Calculated properties

| crystal | space group | system | theory | remark | result | measured |
|---|---|---|---|---|---|---|
| CaMg3O12 | C2 | - | HSE | - | mass density 3.131 g/cc; mean nearest-neighbour distance 1.609 Å; length of lattice vector a 12.22 Å; b lattice parameter 5.355 Å; unit cell dimension c 5.535 Å; β angle of the conventional unit cell 116.7 deg | - |
| AlCu6 | R-3m, rhombohedral | (11-20)-oriented surface, 6.5 Å film | r²SCAN | - | mean nearest-neighbour distance 2.447 Å; slab thickness between the outermost nuclei 5.704 Å; minimum interatomic distance 2.407 Å | - |
| ZrAu2Al2 | - | (100) film, about 8 Å thick, with Ga for the outermost Al | GGA-PBEsol | doubtful: the cells may differ in a second way, such as a distortion that only some of them made, so their differences needn't come from the stated change | electron work function 4.4 eV | - |
| SnRb2Sb2 | Ibam, orthorhombic | V_Sn^0, 30-atom cell | HSE | - | calculated widest band gap in the vicinity of the Fermi level 0.805 eV; calculated HOMO-LUMO gap 0.805 eV | - |
| MnTi2Te6 | P-3m1, trigonal | - | rVV10 | - | length of lattice vector a 3.840 Å; unit cell dimension c 19.39 Å | - |
| TiLiNaF6 | P312, trigonal | - | HSE | - | atomic volume 12 A^3/atom | - |
| RbKMgH4 | I4mm | (100) surface, 4.1 Å film | sX-LDA | - | IP 4.1 eV | - |
| silver(I) arsenate | R3c, rhombohedral | - | HSE | doubtful | E_form -0.7 eV/atom | Ag3AsO4 (cubic, P-43n): formation enthalpy = -634 kJ/mol (298 K) |
| Ru4IrCo5 | P3m1 | - | DFT-LDA | - | density of states within about 0.4 eV of the Fermi energy 1.089 states/eV per atom; degree of spin polarisation around EF -14.87 %; largest atomic spin magnetic moment 1.559 μB | - |
| IrMnTiGe | F-43m, cubic | - | r²SCAN | doubtful: it includes the strain energy of another functional's geometry | E_form -0.5 eV/atom | - |
| calcium tungsten oxide | P2/c, monoclinic | (010)-oriented surface, 5.8 Å film | HSE | - | electron affinity (EA) 2.5 eV | - |
| Pd5TiSi | P4/mmm, tetragonal | V_Pd^0 (11-fold site), 28-atom cell | r²SCAN | - | mean outward displacement of first-shell atoms from the defect site -0.042 Å; maximum host-atom displacement 0.085 Å | - |